Computed values

r²SCAN gives a Ga atom (neighbours O at 1.87, 1.90 and 1.92 Å; nearest metal Ga at 2.81 Å; 1.77 Å from the defect) with the most spin in its sphere at an O vacancy (charge +1; the missing O was bonded to 1 Ga and 2 Zn; nearest metals Ga at 1.8 Å, Zn at 2.6 Å, Zn at 2.8 Å, In at 3.0 Å and Ga at 3.7 Å) in low-density non-crystalline InGaZnO$_{4}$ (mass density 4.75 g/cm³) (remark: not checked against measurements; a learned potential made the glass; this method's Ga and In couplings were 30 to 70% too small in two measured radicals; the isotropic part lacks core polarization; this form is never the stable one in HSE06) an isotropic ⁶⁹Ga hyperfine coupling of 2964 MHz, a principal ⁶⁹Ga hyperfine value (smallest in size) of 2891 MHz, a principal ⁶⁹Ga hyperfine value (middle in size) of 2892 MHz and a principal ⁶⁹Ga hyperfine value (largest in size) of 3110 MHz.